Calculated properties

* P-3m1 HfS2 doped with 6.2×10^20 cm^-3 V on Hf sites (4.17% substitution), neutral dopants periodically arranged in the layered bulk, cell fixed to the undoped r2SCAN+rVV10 one, spin-orbit interaction omitted: r2SCAN on r2SCAN+rVV10 geometries (remark: not checked against measurements) theoretical average energy of the second-lowest in-gap majority-spin V d state, referenced to the valence band maximum 0.64 eV, theoretical bottom of the second-lowest majority-spin V d level in the gap (above the valence band edge) 0.60 eV, theoretical top of the second-lowest majority-spin V d level in the gap (above the valence band edge) 0.66 eV, occupancy of the next-to-lowest majority-spin V d level within the gap 0.0 %, share on V of the second-lowest majority-spin V d level in the gap 78 %